With MGGAC, we obtain for HfTiBr6 (P-31m) a density of states N(E) averaged over approximately E$_F$ ± 0.2 eV of 0.649 states/eV per atom and a spin polarization ratio near the Fermi energy of 84.61 %.